Task: estimate the r²SCAN+SOC result for electrons in hP12-WB2 in P63/mmc (remark: The undoped crystal's own electrons and holes change the coefficient by 10 μV/K or more up to 10²¹ per cm³ at 300 K, up to 10²¹ at 600 K and up to 10²¹ at 900 K, and the second set's often at heavier doping and lower temperature too. Those values hang on the overlap, and on giving electrons and holes the same relaxation time. r2SCAN can close a real gap).
Answer: S (300 K, doping 1e+18 cm⁻³) -3 μV/K, S (300 K, doping 1e+19 cm⁻³) -3 μV/K and S (300 K, doping 1e+20 cm⁻³) -3 μV/K

Task: estimate the HSE06+SOC result for mobile holes (h⁺) in lutetium vanadate in Cmcm.
Answer: S (300 K, doping 1e+18 cm⁻³) 676 μV/K, S (300 K, doping 1e+19 cm⁻³) 478 μV/K, S (300 K, doping 1e+20 cm⁻³) 281 μV/K and S (300 K, doping 1e+21 cm⁻³) 101 μV/K

Q: What does HSE06+SOC give for mobile holes (h⁺) in Sr2ZnZrS5 in Cmc2_1?
A: The S (300 K, doping 1e+21 cm⁻³) is 48 μV/K.

Task: estimate the HSE06+SOC result for mobile holes (h⁺) in Ba2Ca2P2S in I4/mmm.
Answer: S (300 K, doping 1e+21 cm⁻³) 48 μV/K

Q: What does r²SCAN+SOC give for holes in AsTe in P-3m1 (remark: The undoped crystal's own electrons and holes change the coefficient by 10 μV/K or more up to 10¹⁹ per cm³ at 300 K, up to 10²⁰ at 600 K and up to 10²⁰ at 900 K, and the second set's often at heavier doping and lower temperature too. Those values, of which some even have their sign reversed, hang on the overlap, and on giving electrons and holes the same relaxation time. r2SCAN can close a real gap)?
A: The S (300 K, doping 1e+19 cm⁻³) is -2 μV/K.

Task: estimate the HSE06+SOC result for holes in Ba2ZnGe2O7 in P-421m (remark: The holes are so heavy that they may hop rather than move in bands, which the calculation assumes).
Answer: S (300 K, doping 1e+18 cm⁻³) 684 μV/K, S (300 K, doping 1e+19 cm⁻³) 486 μV/K, S (300 K, doping 1e+20 cm⁻³) 290 μV/K and S (300 K, doping 1e+21 cm⁻³) 121 μV/K

Task: estimate the r²SCAN+SOC result for mobile holes (h⁺) in LaPdScSe3 in P2_1/m (remark: The undoped crystal's own electrons and holes change the coefficient by 10 μV/K or more up to 10²⁰ per cm³ at 300 K, up to 10²⁰ at 600 K and up to 10²⁰ at 900 K, and the second set's often at heavier doping and lower temperature too. Those values, of which some even have their sign reversed, hang on the overlap, and on giving electrons and holes the same relaxation time. r2SCAN can close a real gap. HSE06 gives these bands a gap of 0.21 eV).
Answer: S (300 K, doping 1e+21 cm⁻³) 4 μV/K

Task: estimate the HSE06+SOC result for electron transport in Ba2Mg(BO3)2 in R-3m.
Answer: S (300 K, doping 1e+18 cm⁻³) -512 μV/K, S (300 K, doping 1e+19 cm⁻³) -325 μV/K, S (300 K, doping 1e+20 cm⁻³) -184 μV/K and S (300 K, doping 1e+21 cm⁻³) -52 μV/K

Q: What does r²SCAN+SOC give for mobile holes (h⁺) in Ag2S3 in Fdd2 (remark: The undoped crystal's own electrons and holes change the coefficient by 10 μV/K or more up to 10¹⁸ per cm³ at 900 K, and the second set's often at heavier doping and lower temperature too. Those values hang on the gap, and on giving electrons and holes the same relaxation time. r2SCAN usually makes a gap too narrow. HSE06 gives these bands a gap of 1.71 eV)?
A: The S (300 K, doping 1e+21 cm⁻³) is 22 μV/K.

Task: estimate the HSE06 result for mobile holes (h⁺) in SmCuO2 in R-3m.
Answer: S (300 K, doping 1e+18 cm⁻³) 760 μV/K, S (300 K, doping 1e+19 cm⁻³) 561 μV/K, S (300 K, doping 1e+20 cm⁻³) 363 μV/K and S (300 K, doping 1e+21 cm⁻³) 170 μV/K

Task: estimate the HSE06+SOC result for mobile holes (h⁺) in Cu2MgSiSeS3 in Cm.
Answer: S (300 K, doping 1e+18 cm⁻³) 553 μV/K, S (300 K, doping 1e+19 cm⁻³) 359 μV/K, S (300 K, doping 1e+20 cm⁻³) 198 μV/K and S (300 K, doping 1e+21 cm⁻³) 103 μV/K

Q: What does r²SCAN+SOC give for mobile holes (h⁺) in Sr5Ge2N6 in C2/c?
A: The S (300 K, doping 1e+21 cm⁻³) is 74 μV/K.